Computed values

hydroxylated (0001) surface of α-quartz SiO2 with 9.7 geminal silanol groups nm⁻², etch step (*O)2Si(OH)2 + HF(g) + HF(g) → (*O)2SiF(OH) + HF(g) + H2O(g) (HF replacing OH, with a second HF as the proton's relay), 1.44 nm² cell | r²SCAN+rVV10 | r(Si-F) at the TS, bond formed 2.05 Å | r(F-H) at the TS, bond formed 1.15 Å | r(O-H) at the TS, bond formed 1.02 Å | r‡(F-H), shorter of two cleaved bonds 1.13 Å | F-H distance at the transition state, a bond that the reaction breaks, longer of two 1.46 Å | silicon-oxygen distance in the transition-state geometry, for the bond that breaks 1.75 Å